r2SCAN+rVV10//rev-vdW-DF2 run on COOH* on Ru(0001) with C5H5 preadsorbed at 1.9 nm⁻², slab area 1.59 × 10⁻¹⁴ cm² per cell (remark: the same calculation in rev-vdW-DF2 missed its lab check on clean surfaces) finished: E_form (ref. H2O(g), CH4(g), H2(g)) = 1.00 eV